DFT results

B1 MgO with 2 substitutional Ba on the Mg sublattice per 16-formula-unit supercell, one quasi-random cell, stress-free, space group Fmm2, pseudocubic axes a ≤ b ≤ c, single domain at 0 K and fixed strain
functional: r2SCAN+rVV10 with PBEsol's Born charges and ε∞
remark: this method missed its lab check; the rock-salt cell is partly reconstructed; r2SCAN+rVV10 misses the rise in permittivity seen in real (Be,Mg)O films
smallest eigenvalue of the static dielectric tensor: 9.94
second-largest principal static dielectric constant: 11.3
static dielectric constant εs (largest principal component): 13.5

the gas-phase dissociative electron attachment e⁻ + Fe(acac)2 → Fe(acac)⁻ + acac, acac: acetylacetonato
functional: ωB97M-V//ωB97X-D3(BJ)
remark: not checked against measurements
thermochemical threshold at 0 K: 4.26 eV

InGaZnO4 (amorphous, quench rate = 270 K/ps), Zn atom (bonded to 3 O and 1 H; to 4 O without the defect; 1.77 Å from the defect) at an O vacancy holding two H (charge +2; as one H on metal and a hydroxyl; the missing O was bonded to 2 Ga and 1 Zn; nearest metals Ga at 1.8 Å, Zn at 1.9 Å, Ga at 2.4 Å, In at 2.8 Å and Zn at 3.6 Å)
functional: r²SCAN
remark: not checked against measurements; a learned potential made the glass; includes a lasting rearrangement of the glass; without the cell's charged background, about 0.2 eV higher per unit of positive charge; with the core hole its sign may differ
initial-state zinc 1s core-electron binding energy minus its mean value in the film without defects: 1.26 eV
initial-state Zn 1s core-level shift (CLS) from the same atom's binding energy in the pristine structure: 0.88 eV

amorphous SiO2 surface with an OH density of 4.1 nm⁻², butylamine adsorbed, surface cell area 1.45 nm², p = 10 Pa
functional: transition-state theory on ωB97M-V//r2SCAN+rVV10
remark: not checked against measurements; one patch of a glass that a learned potential made; the slab has a lower form
log10 of the fractional coverage of physisorbed or chemisorbed intact molecules in equilibrium with the gas at 250 °C, not counting reactions: -2.6

ionizing collision of an electron with a free C3H6 molecule producing CH3CCH2 + H⁺ + 2e, parent molecule: propene
functional: B2GP-PLYP-D3(BJ)//ωB97X-D3(BJ)
remark: this method's mean absolute error is over its lab check's limit
thermochemical threshold at 0 K: 18.08 eV

Hf_Al at the 180° domain wall parallel to (21-30) in hexagonal wurtzite AlN, kinked IDB*, kink spacing 2½ cells, migrating by kink motion, charge state +1, one defect per 82 Å² of wall
functional: r2SCAN+rVV10
smallest Hf bond length, most stable domain-wall configuration: 2.00 Å
Bader charge on Hf at the lowest-energy domain-wall site: 2.35 e
d_min(Hf) in the preferred domain: 2.02 Å
net atomic charge of Hf from Bader analysis, preferred domain: 2.34 e

gaseous InCl2(NiPr2), name: dichloro(diisopropylamido)indium
functional: r2SCAN-D4//ωB97X-D3(BJ)
remark: not checked against measurements
ionisation energy (vertical): 7.94 eV
ionization energy (adiabatic): 7.34 eV
VEA: 0.34 eV
electron affinity (adiabatic): 1.87 eV
vertical photodetachment energy of the anion: 2.57 eV

beta-Ga2O3 (space group #12), vacancy on the Ga sublattice (V_Ga), Ga site in a shell of 4 O, mean radius 1.84 Å, charge states +2 and +1 with net moments of 3 μB and 2 μB respectively
functional: r²SCAN
remark: the same atoms are lower as another defect; the spin is unsure; one charge would lose its carrier to a band; the host also self-traps holes; such energies were too low in their lab check
vertical excitation energy from the VBM to the defect level, initial charge state +2: 1.54 eV

Mo(CH2CHCH2)4(g) + 12 HCOOH(g) → Mo(s) + 24 CO(g) + 22 H2(g)
functional: ωB97M-V with measured sublimation enthalpies
remark: this method missed its lab check
enthalpy change of the reaction at 298 K: 17.05 eV

Ru atom occupying an Ti site in amorphous Ti42Si8N50, mean value over the sites sampled
functional: PBEsol on r2SCAN geometries
remark: not checked against measurements; a learned potential made the glass; some hops don't start from their lowest state; the electronic state varies in some hops; sites were chosen for an easy hop of the host's atom
Em into a neighbouring V_Ti: 1.18 eV

the aqueous cleavage of the Si-Si bond of SiF-Si under the dimer of a nine-atom cage cut from Si(100) and capped with H (a cluster model of silicon) by HF, 3 further explicit waters, etchant at 1 mol/L, associative path
functional: r2SCAN-D4/SMD//B3LYP-D4
remark: this method missed its lab check; the change with temperature is unreliable
log10 of the pseudo-first-order Eyring rate constant per bond in s⁻¹ at 80 °C and 1 mol/L etchant: -0.7

wurtzite AlN with zirconium substituted on 6.25% of cation sites and a compensating cation-vacancy concentration of 2.08% of cation sites, (0001) film, biaxial strain ε = -3%, one quasi-random cation arrangement in an Al44Zr3N48 cell
functional: HSE06 on r2SCAN+rVV10 geometries
remark: this method missed its lab check
theoretical VBM–CBM gap (counting any defect levels): 3.7 eV

zinc-blende GaP (space group F-43m), O on P's site next to Zn on Ga's site, net spin 1 μB at charge -1 and 0 μB at charge -2
functional: HISS
remark: one charge is never the lowest (negative U); the pair isn't bound at some charges; one vibration describes it poorly; from an extrapolated curve; such barriers missed their lab check, and real ones can be far lower
classical h⁺ capture barrier (CCD curve crossing, q_initial = -2): 0.51 eV

one Au atom adsorbed on 4% biaxially tensile-strained free-standing pristine monolayer 1H-WSe2, adsorbed state, 81-atom supercell of the sheet
functional: HSE06+rVV10 on r2SCAN+rVV10 geometries
energy of the highest occupied state referenced to the atom-side vacuum level: -5.09 eV
bottom empty electronic level, measured from the vacuum level on the side where the atom sits: -4.26 eV

the reaction cyclo[CH2CH2CH2CH2CH2CH2CH2CH2]* → cyclo[CH2CH2CH2CH2CH2CH2CH2CH]* + H* on Ru(0001)
functional: RPBE//rev-vdW-DF2
remark: the reactant is unbound in this method, so this means little
transition-state energy relative to the adsorbed reactant: 0.98 eV

gaseous SiI4, name: silicon tetraiodide
functional: ωB97M-V//ωB97X-D3(BJ)
remark: not checked against measurements
AIE (cation rearranges): 9.16 eV
VEA: 0.89 eV
electron affinity (adiabatic): 1.79 eV
vertical photodetachment energy of the anion: 2.74 eV

amorphous HfSiO4, one Ar atom, at one cell's bottleneck, in a ring of 3 Hf, 4 Si and 7 O atoms, centred 1.53 Å from the nearest atom of the undisturbed glass, closest contact Ar to O 2.58 Å
functional: PBE0-D3(BJ) on r2SCAN+rVV10 geometries
remark: not checked against measurements; a learned potential made the glass
permeation activation energy EP (maximum along the most favorable pathway through the glass, measured from the free gas): 2.33 eV
overall diffusion barrier along the optimal minimum-energy path (MEP) through the glass, referenced to the lowest-energy site: 2.52 eV

4L-MoSe2 with an AbA–BcB–CaC–AbA stacking sequence, stacking listed bottom to top, anions in uppercase
functional: optB86b-vdW
remark: not checked against measurements
fixed lattice constant (a = a_monolayer): 3.291 Å
interlayer binding energy Eb per interface: 24.98 meV Å⁻²
potential step ΔV (upper minus lower vacuum): -157.3 mV
out-of-plane 2D polarization (positive upward): -1.393 pC/m

InP (space group #216), stretched along [100] with all other stress components relaxed to a constant 4 GPa hydrostatic pressure, stress and strain in excess of their hydrostatic values
functional: r²SCAN
remark: past the first instability in r2SCAN
d_min(In–P) at peak stress (neighbor pairs of the unstrained lattice): 2.68 Å
maximum In–P bond length at peak stress (bonds as defined in the unstrained crystal): 2.68 Å

ferroelectric LiNbO3 (space group R3c), As on Nb's site
functional: r2SCAN with HSE06 band edges
lowest stable charge state: -2 e

Cu2O(100) slab with 5.6 bridge-bonded OH per nm² (native Cu oxide model), reaction O-H* + HfCl4 → O-HfCl3* + HCl, surface cell area 1.43 nm², p = 10 Pa
functional: transition-state theory on HSE06-D3(BJ)//r2SCAN+rVV10
remark: r2SCAN+rVV10 missed its lab check on sticking probabilities; with estimated vibrations
kB T² d ln k/dT for the reaction from the adsorbed state at 250 °C: 0.93 eV
log10(k/s⁻¹) from the adsorbed state at 250 °C: 4.2
log kb (base 10, backward reaction, s⁻¹) at 250 °C: 12.5
log10 of the probability of reaction per gas-surface collision at 250 °C: 0.0

wurtzite ZnO (space group P63mc), Mg on Zn's site, neutral, 1e20 defects/cm³, averaged over directions
functional: HSE06 (partly with r2SCAN force constants) + T-matrix and Boltzmann transport
remark: the same calculation in r2SCAN missed its lab check
phonon thermal conductivity at 300 K with the defect's mass mismatch but unchanged force constants: 49.8 W/(m K)
lattice thermal conductivity κL at 300 K including only the force-constant perturbation of the defect: 53.4 W/(m K)

monoclinic ZrO2 (space group #14), Li atom occupying a Zr lattice site (Li_Zr), M_tot = 1 μ_B at q = 0, M_tot = 0 μ_B at q = -1
functional: DD-r2SCAN
remark: such values missed their lab check
photon energy of vertical emission on electron capture at charge 0, if radiative: 2.45 eV
vertical electron photoionization energy of the defect in charge state -1: 5.57 eV

one Co atom on free-standing monolayer h-BN with a single B vacancy whose 3 rim atoms are replaced by O
functional: RPBE on r2SCAN+rVV10 geometries
remark: the same calculation in r2SCAN+rVV10 missed its lab check
binding energy at the most stable site, relative to the free atom (positive = bound): -0.02 eV
relative energy of the permeation transition state (reference: isolated atom): 1.46 eV
energy of the most strongly bound site measured from the adatom state on the pristine sheet: 0.02 eV
energy of the penetration transition state referenced to the adatom on the pristine sheet: 1.47 eV